Calculated properties

compound; case; functional; remark; thermodynamic charge-state transition energy (+2/+1) from the valence band top of GaN [eV]
an N vacancy with added H near the interface of Si3N4 on the polar faces of GaN; 6.0 Å into the GaN from interface 2, the N face, (000-1), of GaN against Si3N4; r2SCAN; "one site in one model; a metastable level in HSE06; the passivant doesn't stay bonded at the defect; the same calculation in HSE06 missed its lab check"; 1.80